a mean-field microkinetic model on rev-vdW-DF2 (worse than guessing on published processes) run on thermal ALD of ruthenium films on the Ru(101̄5) substrate by sequential exposures to [Ru(acac)3] and H₂, doses: 10 Pa for 2 s then 100 Pa for 10 s, with 5 s purges, acac: acetylacetonate (remark: this model missed its lab check; every site acts as a step edge in the model; the precursor already loosens a ligand as it lands; the model has no sink for the precursor's carbon, so any that stays limits growth; no growth of Ru, with solid C favoured; that may be false, as this functional puts deposition too far uphill; not yet steady) finished: net growth per cycle (GPC) of Ru at 100 °C = 0.078 atoms/nm², net growth per cycle (GPC) of Ru at 200 °C = 0.096 atoms/nm²